Calculated properties

| Formula | Method | Result |
|---|---|---|
| R-3m MgCN2(01-12) on R-3 NiTiO3(10-11) | r2SCAN+rVV10 | work of separation W_sep 0.93 J m-2; minimum interfacial distance 2.04 Å; interface dipole -0.96 eV |
| Os(0001)/orthorhombic perovskite-structured CaSnO3(001) | r2SCAN+rVV10 | interlayer distance at the interface 1.50 Å |